the gas-phase dissociation C2H3 → CH2C + H, parent molecule: vinyl radical by ωB97M-V//ωB97X-D3(BJ) (remark: not checked against measurements) => BDE(0 K) 3.24 eV